At the DFT (LDA) level, La4FeCuCo2Ge8 (space group Cm) shows a near-Fermi-level density of states (DOS, window half-width ≈ 0.4 eV) of 0.596 states/eV per atom.
At the PET-MAD-S 1.6+D3(BJ) (machine-learned potential) level, TiSSe (space group I2_12_12_1, orthorhombic) (uniaxial strain ε = +1% along [010]) shows an E_strain of 0.147 meV/atom and a uniaxial tensile stress (negative in compression) of 0.178 GPa.
At the HSE06+D3(BJ) level, CH3Cl (space group P2_1/c, monoclinic) (at a pressure of 2 GPa) shows a theoretical lowest direct bandgap of 7.002 eV and a direction-averaged hole mass mh (harmonic mean) of 2.229 m_e.
At the DFT (LDA) level, MgO4 (space group P2/m) (remark: doubtful: a missing or small moment may come from starting with too little spin, or none) shows a near-Fermi-level density of states (DOS, window half-width ≈ 0.2 eV) of 0.401 states/eV per atom.